{"formula": "surface-fluorinated (1̄11)-oriented monoclinic HfO₂ (fluorine areal density 18.3 nm⁻²)", "case": "Mo atom (bonded to O and 4 Cl, and to F of the surface) of intact adsorbed MoOCl4, surface coverage 0.76 nm⁻²", "xc": "PBEsol ΔSCF on r2SCAN+rVV10 geometries", "remark": "its lab check passed, but had no case like this; the surface is metastable, as it has a lower form; its calibration, in a metal, may not carry over; functionals disagree widely; less sure for a transition metal in a compound", "core-level Mo 3d5/2 binding energy (from the vacuum level of the adsorbate-free surface, calibrated to one measured line) [eV]": 238.50}
{"formula": "an extra Na atom in amorphous Cu50Zr50", "case": "relaxed from the largest voids, mean over sites", "xc": "r²SCAN", "remark": "a learned potential made the glass", "Bader charge of Na (at the easiest hop's saddle) [e]": 0.69, "Bader volume of Na (at the easiest hop's saddle) [Å³]": 7.7, "magnetic moment of Na (at the easiest hop's saddle) [μB]": 0, "distance from Na to its nearest atom (at the easiest hop's saddle) [Å]": 2.53}